RPBE-D3(0) on r²SCAN+rVV10 geometries predicts that one HF molecule on free-standing monolayer h-BN with a triangular nine-atom hole (six B and three N) whose 9 rim atoms each carry one H (remark: r2SCAN+rVV10 missed its lab check on the few such cases measured; a lower path may be missing; partly strain, at r2SCAN+rVV10's lattice constant) has a barrier to pass through the sheet from its deepest physisorption well of 0.31 eV and an activation energy Ea from the in-pore minimum to the highest point of the crossing path of 0.31 eV.